When LiBaBiCl6 (space group P312) is calculated with r2SCAN+rVV10, the distance to the next valence band is 0.55 eV.
We ran r2SCAN+rVV10 on RbNbS6 (space group Cc) and found that its distance to the next valence band is 0.01 eV.
We ran r2SCAN on RhGeTe (space group Pbca) and found that its distance to the next valence band is 0.00 eV.
We ran r2SCAN on Cu3VTe3S (space group R3m) and found that its distance to the next valence band is 0.18 eV.
When BaPdP2O7 (space group Pnma) is calculated with r2SCAN, the distance to the next valence band is 0.00 eV.
We ran r2SCAN on KCu7S4 (space group P1) and found that its distance to the next valence band is 0.01 eV.
When Ba2YInS5 (space group Cmc21) is calculated with r2SCAN+rVV10, the distance to the next valence band is 0.00 eV.
When C7H15BrN2O (space group P21) is calculated with r2SCAN+rVV10, the distance to the next valence band is 0.00 eV.